Calculated properties

tetragonal CuAgGa₄ (P4/mmm), (001) surface, half a layer of Ag termination above 2 Ga / r2SCAN / vacuum work function: 4.0 eV
orthorhombic Na₅VO₅ (Pbcm), (111) surface, half a layer of Na₄O₂ termination above 2 Na, from the bulk band edges / HSE06 / EA: 0.6 eV
orthorhombic Pd₅Al₃ (Pbam), (010) surface, Pd termination above Al / r2SCAN / directionally averaged tensile surface stress: 1.4 N/m
monoclinic CdSiAsP (Cc), Al(Si) defect, in the growth limit that most favours this defect / r2SCAN with HSE06 band edges / formation energy for EF in the middle of the band gap: 0.15 eV
β-BeO, (100) surface, BeO termination above BeO / r2SCAN / perpendicular relaxation of the outermost oxygen atoms away from the slab's central plane: -0.09 Å / perpendicular relaxation of the outermost beryllium atoms away from the slab's central plane: -0.31 Å
clinoenstatite (MgSiO3) (P21/c), Mg vacancy, site 4e at 0.24 0.01 0.46 / r2SCAN with HSE06 band edges / emission linewidth at 300 K for electron capture by the -1 charge state: 0.85 eV
Sb2(SO4)3 (P21/c), interstitial O / DD-RSH-CAM / (2+/0) transition level above the valence band: 2.50 eV / (2+/0) transition level below the conduction band: 4.73 eV / (0/2−) transition level above the valence band: 2.64 eV / (0/2−) transition level below the conduction band: 4.58 eV
orthorhombic Er₆CoTe₂ (Amm2), (011) surface, Er termination above Te / r2SCAN+rVV10 / vacuum work function: 3.1 eV
Cu3PSe4 (I-42m), Mg on Cu's site, site 2a at 0 0 0, in the growth that favours it most / r2SCAN with HSE06 band edges (remark: further charges may be stable) / formation energy E_f of the defect with charge +1 for a Fermi level at the top of the valence band: 0.47 eV / formation energy E_f of the defect with charge 0 for a Fermi level at the top of the valence band: 1.40 eV
orthorhombic Lu₂WO₆ (P2₁2₁2₁), Zr(Lu) defect, 4a (0.01, 0.1, 0.47) / HSE06 (remark: further charges may be stable) / (1+/0) donor level above the valence band: 4.07 eV / (1+/0) donor level below the conduction band: 0.90 eV
monoclinic Pr(HF)(BF₄)₂F (P2₁/m), Hᵢ diffusion, ion charge: 1, path: the easiest / r2SCAN on a learned potential's paths / barrier height for migration: 0.20 eV
monoclinic Bi₂(SeO₃)₂(SeO₄) (C2/c), Hᵢ defect / DD-RSH-CAM / (1+/1−) transition level above the valence band: 3.57 eV / (1+/1−) transition level below the conduction band: 2.71 eV
Cd3BeSe4 (P-43m) / r2SCAN+rVV10 with HSE06 band edges / p-type pinning level above the valence band edge: -0.16 eV / EC − EF at the n-type dopability limit: -0.29 eV
orthorhombic AuAlSe₂ (Ibam), Se(Al) defect / r2SCAN+rVV10 with HSE06 band edges (remark: further charges may be stable) / (0/1−) acceptor level above the valence band: 0.40 eV / (0/1−) acceptor level below the conduction band: 1.64 eV / (1−/3−) transition level above the valence band: 1.39 eV / (1−/3−) transition level below the conduction band: 0.64 eV
hexagonal NaPO₃NH₃ (P6₃), C(O) defect / r2SCAN with HSE06 band edges / number of singly occupied orbitals in the +4 charge state: 0.00 / number of singly occupied orbitals in the +2 charge state: 0.00 / number of singly occupied orbitals in the +1 charge state: 1 / number of singly occupied orbitals in the 0 charge state: 0.00 / number of singly occupied orbitals in the -1 charge state: 1 / number of singly occupied orbitals in the -2 charge state: 0.00
FeS (P4/nmm) / r2SCAN+rVV10 / repeat distance per layer in the bulk: 5.02 Å / shortest interatomic distance between layers: 3.65 Å
rhombohedral TiTaC₂ (R3̄m), (0001) surface, half a layer of Ti termination above C / r2SCAN / vacuum work function: 2.9 eV
hexagonal GaN, Ge(Ga)–In(Ga) pair / r2SCAN / lowest obtained energy ΔE_min at 4.5 Å defect spacing and charge +1, measured from the closest-pair configuration: 0.04 eV
perovskite LaYO₃, (010) surface, half a layer of LaO termination above O, from the bulk band edges / r2SCAN / EA: -1.1 eV
orthorhombic Cd₂ZnSe₂S (Cmc2₁), (110) surface, ZnS termination above CdSe, from the bulk band edges / HSE06 / VBM depth below vacuum: 6.4 eV
tetragonal HoNiB₄ (I4/mmm), (111) surface, 3 B termination above 4 B / r2SCAN / vacuum work function: 4.3 eV
Cu2Al2TeSe3 (C2), Co on Cu's site / r2SCAN with HSE06 band edges (remark: further charges may be stable) / emission linewidth at 300 K for electron capture by the +1 charge state: 0.24 eV
MgAl2TiO6 (R3), Gd on Mg's site / r2SCAN with HSE06 band edges (remark: further charges may be stable) / number of unpaired non-4f electrons (q = +1): 0.00 / number of unpaired non-4f electrons (q = 0): 1
tetragonal ZnBeSe₂ (I4̄2d), V(Zn) defect / r2SCAN with HSE06 band edges / zero-phonon line for electron capture in charge state -1: 2.35 eV / relaxation energy E_rel (electron capture, initial charge -1): 0.36 eV / ⟨ħω⟩ (e⁻ capture, initial q = -1): 43 meV / lower bound to the Huang-Rhys S factor for electron capture at a centre in charge state -1: 8.4 / classical barrier for electron capture by multiphonon emission at a center of charge -1: 2.71 eV / PL peak position for radiative electron capture by the -1 charge state: 1.98 eV
monoclinic Sr₂DyNbO₆ (P2₁/c), Eu(Dy) defect / r2SCAN with HSE06 band edges (remark: 4f levels left out) / (2+/1+) double donor level above the valence band: 0.84 eV / (2+/1+) double donor level below the conduction band: 4.03 eV / (1+/0) donor level above the valence band: 1.30 eV / (1+/0) donor level below the conduction band: 3.57 eV / (0/1−) acceptor level above the valence band: 3.70 eV / (0/1−) acceptor level below the conduction band: 1.17 eV
cubic LiMg₂Tl (Fm3̄m), (111) surface, Li termination above Mg and, on the other side, Mg termination above Tl / r2SCAN / surface energy γ̄ (mean of top and bottom surfaces): 0.60 J/m2 / mean tensile surface stress τ (in-plane average): 0.7 N/m
triclinic AuPS₄ (P1̄), V(S) defect, Wyck. 2i, x/a = 0.19, y/b = 0.77, z/c = 0.48 / r2SCAN+rVV10 with HSE06 band edges (remark: From another starting structure this defect rearranged the whole cell, so a lower form exists, its energies are upper limits, and its levels may be wrong) / number of singly occupied orbitals in the 0 charge state: 0.00 / number of singly occupied orbitals in the -1 charge state: 1
ZnTe (F-43m), N on Te's site next to P on Te's site / r2SCAN (remark: the host may rearrange around N_Te–P_Te(+2); a lower state of N_Te–P_Te(+1) may be missing) / metastable (2+/1+) double donor level above the valence band: 0.32 eV
rhombohedral ordered LiTa₀.₂₅Nb₀.₇₅O₃ (R3), V(Ta) defect / r2SCAN with HSE06 band edges / ZPL energy for hole capture by the -1 charge state: 2.54 eV / Franck–Condon shift for hole capture at charge -1: 1.91 eV
stannite-type Cu₂MnSnSe₄, (103) surface, half a layer of Mn termination above Se / r2SCAN / surface formation energy: 0.6 J/m2
K2NiF4-type Ca₂GeO₄, V(Ca) defect, in the growth limit that most favours this defect / r2SCAN with HSE06 band edges / formation energy for EF in the middle of the band gap: 0.73 eV
tetragonal Na₂HgO₂ (I4/mmm), Mg(Na) defect, in the growth limit that most favours this defect / r2SCAN with HSE06 band edges (remark: further charges may be stable) / formation energy for EF in the middle of the band gap: 0.66 eV